Crystal & Symmetry & Functional & Remark & Formation enthalpy [eV per atom] \\
\hline
ZrPtSSe3 & P3m1 & PBE+D3(BJ) & - & -0.93 \\
orthorhombic CrB$_4$ & Pnnm & PET-OMat-S (machine-learned potential) & - & -0.29 \\
orthorhombic CdMnTe$_2$ & Pmn2$_1$ & DFT (LDA) & not the ground state & -0.12 \\
rhombohedral Na$_3$Au$_3$Sb$_2$ & R$\bar{3}$m & RPBE & doubtful: it includes the strain energy of another functional's geometry & -0.39 \\